Calculated properties

amorphous oxide with a metal composition of In:Ga:Zn = 3:2:1, O atom (bonded to 2 In and 2 Zn; to 2 In, 1 Ga and 2 Zn without the defect; 3.25 Å from the defect) at interstitial H (charge +1; as a hydroxyl; nearest metals In at 2.5 Å, Zn at 2.5 Å, Zn at 2.8 Å, In at 2.9 Å and In at 3.0 Å) | DFT (r2SCAN) (remark: not checked against measurements; a learned potential made the glass; without the cell's charged background, about 0.2 eV higher per unit of positive charge; with the core hole its sign may differ) | initial-state O 1s core-level binding energy shift relative to the O average in the defect-free film -0.15 eV | O 1s binding energy shift without final-state effects, relative to the same atom in the absence of the defect 0.36 eV
amorphous InGaO_x (In/Ga = 3/1), In atom (bonded to 6 O at 2.11 to 2.25 Å), defect-free quenched configuration #6 | HSE06 on r2SCAN geometries (remark: such values missed their lab check, which had only other elements; a learned potential made the glass) | ¹¹⁵In quadrupolar coupling constant C_Q 155 MHz
TaCl5 on bare tetragonal rutile TiO2(110), associative (non-dissociative) adsorption at 0.87 nm⁻² | r2SCAN+rVV10 (remark: at best metastable, as a reacted form is lower in r2SCAN+rVV10) | surface distortion energy 0.07 eV | energy cost of distorting the adsorbate from its free geometry to its adsorbed geometry 0.06 eV | interaction energy of the strained adsorbate and surface in the distortion/interaction analysis -1.01 eV | adsorption energy contribution from nonlocal vdW correlation -0.48 eV | ΔZPE_ads 0.02 eV | highest harmonic wavenumber of the adsorbate 425 cm^-1
ordered In0.25Al0.75As (#215), Sn at the Al position (Sn_Al), chemically ordered alloy | DD-RSH-CAM (remark: a lower state may be missing; a charge may not be stable; this method missed its lab check) | (1+/0) defect level above the top of the valence band 2.01 eV | (1+/0) defect level below the bottom of the conduction band 0.25 eV | (0/1−) defect level above the top of the valence band 2.11 eV | (0/1−) defect level below the bottom of the conduction band 0.14 eV
hydroxylated hexagonal La2O3(0001), with 10.0 OH per nm², F atom (bonded to 3 La of the surface) of reacted XeF2 (split into Xe (with no bond to the surface) and 2 × F (on La)), coverage 0.83 per nm² | r2SCAN on r2SCAN+rVV10 geometries (remark: one of several forms of this termination; the surface is metastable, as it has a lower form; other products may be lower) | ground-state q_Bader(F) -0.82 e
Ni_i in amorphous Y2Si2O7, mean of per-cell minimum-energy sites | PBEsol on r2SCAN geometries (remark: not checked against measurements; a learned potential made the glass) | (3+/2+) defect level above the top of the valence band 0.50 eV | (2+/1+) defect level above the top of the valence band 1.53 eV | (1+/0) defect level above the top of the valence band 2.25 eV | (0/1−) defect level above the top of the valence band 3.24 eV
the gas-phase abstraction Al(C2H5)3 + Br → Al(C2H4)(C2H5)2 + HBr | PW6B95-D3(BJ)//ωB97X-D3(BJ) (remark: the same calculation in ωB97M-V missed its lab check on activation energies; the saddle lies below the separated products) | activation enthalpy at 298 K relative to the separated reactants on the doublet surface -26.0 kJ/mol
SiHCl3 on Si-terminated tetragonal WSi2(112) with 6.4 preadsorbed Br atoms per nm², slab cell with a surface area of 1.24 nm² | rev-vdW-DF2 (remark: the surface itself rearranges; the layer has a lower arrangement that the search missed) | adsorbate net charge from Bader charge analysis -0.01 e | work function change upon adsorption, ΔΦ 0.18 eV | highest harmonic vibrational frequency of the adsorbate 2235 cm^-1
Ti2N (#136), vacancy-assisted Sb migration, replacing titanium, with a titanium-site vacancy as its partner | PBEsol on r2SCAN geometries (remark: the same calculation in r2SCAN missed its lab check; may not be converged with the cell's size) | activation energy of diffusion at a fixed vacancy concentration 0.39 eV
gaseous RuO(CH3N(CH3)NH)F3 | ωB97X-D3(BJ) (remark: spin-contaminated) | μ_tot 10.16 D
H3PO4-mediated Hf–O bond scission in the HfO2 model cluster Hf(OH)3-OHf(OH)3 in water, pathway with the entering group first bound to the metal, at 1 M etchant with 2 more explicit waters | r2SCAN-D4/SMD//B3LYP-D4 (remark: this method missed its lab check; includes the metal's uptake of water; the metal may hold too few waters; forms with a further bridge, which can be much lower, were left out) | G_rel of the reactant complex (RC) at 25 °C, with the infinitely separated reactants set to zero -81.8 kJ/mol | free energy of the Hf–O bond-forming transition state TS1 relative to the isolated reactants at 25 °C -68.5 kJ/mol | relative free energy ΔG of IM1 at 25 °C (bond still intact, new ligand other than water at the metal centre, separated reactants taken as zero) -80.7 kJ/mol | Gibbs free energy change at 25 °C from the separated reactants to the second intermediate, with the bond intact and a new non-water ligand on the metal center -127.4 kJ/mol | ΔG‡ for H transfer via TS3 measured from the separated reactants at 25 °C -115.4 kJ/mol | Gibbs free energy of the third intermediate (bond intact, new non-water ligand on the metal) relative to the separated reactants at 25 °C -126.7 kJ/mol
amorphous InZnO_x (In/Zn = 1/2), H atom (neighbours In at 1.84 Å (which has 5 O), Zn at 1.87 Å (4 O); nearest O at 2.45 and 2.80 Å) at an O vacancy holding one H (charge +1; as H on metal; the missing O was bonded to 3 In and 2 Zn; nearest metals Zn at 1.9 Å, In at 2.1 Å, In at 2.5 Å, In at 2.7 Å and Zn at 2.7 Å) | LAK on r2SCAN geometries (remark: such values missed their lab check, which had only other elements; a learned potential made the glass) | ²H quadrupole coupling constant C_Q 0.048 MHz | EFG asymmetry parameter η 0.44